Simulation summary

We ran r²SCAN on Pd₄Mn₃Ge (space group #139) and found that its unscreened intraband plasma energy is 3.42 eV, its smallest principal Drude plasma energy ħω_p is 3.17 eV, its localised surface plasmon Q factor (−ε1/ε2) for 633 nm light is 0.05, its solar absorptance αs (opaque) is 42 %, its daylight transmission at 10 nm thickness is 21 % and its width of the energy range where the principal components of Re ε differ in sign is 0.00 eV.
We ran r²SCAN on Sr₂O₂H₂IBr (space group #8) and found that its electric field gradient Vzz at I is 3.90 ×10²¹ V/m², its I-site field-gradient asymmetry parameter is 0.66, its I NQCC (absolute value) is 64.8 MHz, its frequency of the uppermost I NQR line is 18.1 MHz, its electric field gradient Vzz at Br is 2.06 ×10²¹ V/m² and its Br-site field-gradient asymmetry parameter is 0.33.
We ran r2SCAN+rVV10 on the 121Sb Mössbauer spectrum of La4AlSbN (space group Cmcm) and found that its Sb IS vs. InSb is 1.42 mm/s, its antimony nuclear quadrupole coupling e²Qq is 3.53 mm/s, its electric field gradient Vzz at Sb is -8.04 ×10²¹ V/m² and its Sb-site field-gradient asymmetry parameter is 0.37.
When Pd2GaAs (space group P21/c) is calculated with HSE, the calculated electronic band gap is 0.00 eV.
When Ni₈V (space group #139) is calculated with r²SCAN, the incompressibility is 226 GPa.
We ran r2SCAN+rVV10 on calcium phosphinate (space group #15) and found that its electron effective mass in a direction tilted 2 degrees from the c axis is 1.5 m_e, its electron effective mass me* along the b direction is 3.4 m_e and its mn* at 2° to the bc-plane normal is 7.0 m_e.
When LiAg (space group I41/amd) is calculated with r²SCAN, the unscreened intraband plasma energy is 6.80 eV, the smallest principal Drude plasma energy ħω_p is 6.60 eV, the lowest plasmon energy ħω_pl is 8.16 eV, the localised surface plasmon Q factor (−ε1/ε2) for 633 nm light is 2.2, the solar absorptance αs (opaque) is 16 % and the daylight transmission at 10 nm thickness is 44 %.
We ran r²SCAN on Ga₄Au₃NiY₂ (space group #115) and found that its incompressibility is 113 GPa.